DFT results

With derived from HSE06, and from the study of self-trapping (r2SCAN, with the carrier's self-interaction removed), we obtain for Ba2Mg(BO3)2 (R-3m) a calculated band gap less the depth of the self-trapped hole's level of 5.05 eV.
With derived from HSE06, and from the study of self-trapping (r2SCAN, with the carrier's self-interaction removed), we obtain for Ba2As2O7 (barium pyroarsenate) (P-1) a calculated band gap less the depth of the self-trapped hole's level of 3.33 eV.